Computed values

r²SCAN gives ordered Cd0.2Zn0.8S in P3m1 a work of adhesion Wad on Ag(001) (r2SCAN) of 0.58 J/m2.
r²SCAN predicts that Hf3SiO8 in P-43m has a work of adhesion Wad on Ag(001) (r2SCAN) of 0.35 J/m2 and a wetting ratio Wad/2γ with Ag(001) (r²SCAN) of 0.17.
r²SCAN predicts that In2CdCu2Se5 in Cm has a work of adhesion Wad on Ag(001) (r2SCAN) of 0.73 J/m2 and a wetting ratio Wad/2γ with Ag(001) (r²SCAN) of 0.37.